First-principles data

Compound	System	Theory	Remark	Activation free energy at 25 °C (largest rise from the reactants or any earlier minimum) [kJ/mol]	log10 of the Eyring rate constant per bond (s⁻¹) at 25 °C and 1 M etchant
the aqueous cleavage of the Si-H bond of Si(GeH3)2(OH)-H (a cluster model of SiGe) by F⁻	3 further explicit waters, etchant at 1 mol/L, associative path	ωB97M-V/C-PCM//B3LYP-D4	this method missed its lab check; rough, as its top isn't a saddle	82.3	-1.6